Calculated properties

pristine W(110), C atom (bonded to H and 2 C, and to 2 W of the surface; C-C 1.45 to 1.47 Å, C-surface W 2.37 to 2.52 Å) of intact adsorbed benzotriazole, surface concentration Γ = 0.88 nm⁻²
functional: r2SCAN ΔSCF on r2SCAN+rVV10 geometries
remark: not checked against measurements
core-level C 1s binding-energy shift (relative to C bonded to H and 2 C in gaseous benzotriazole, 1.38 and 1.40 Å from its heavy neighbours, after adding the adsorbate-free surface's work function): -0.74 eV
initial-state part of the C 1s shift (relative to C bonded to H and 2 C in gaseous benzotriazole, 1.38 and 1.40 Å from its heavy neighbours, after adding the adsorbate-free surface's work function): 2.10 eV
final-state (screening) part of the C 1s shift (relative to C bonded to H and 2 C in gaseous benzotriazole, 1.38 and 1.40 Å from its heavy neighbours, after adding the adsorbate-free surface's work function): -2.84 eV

hydroxylated α-Al2O3(0001), with 15.3 bridging OH per nm², C atom (in a molecule with no bond to the surface; bonded to 3 C and Pt) of intact adsorbed Pt(MeCp)Me3, coverage 0.73 per nm²
functional: r2SCAN ΔSCF on r2SCAN+rVV10 geometries
remark: not checked against measurements
core-level C 1s binding-energy shift (relative to C bonded to 3 C and Pt in gaseous Pt(MeCp)Me3): -0.83 eV
initial-state part of the C 1s shift (relative to C bonded to 3 C and Pt in gaseous Pt(MeCp)Me3): -0.12 eV
final-state (screening) part of the C 1s shift (relative to C bonded to 3 C and Pt in gaseous Pt(MeCp)Me3): -0.71 eV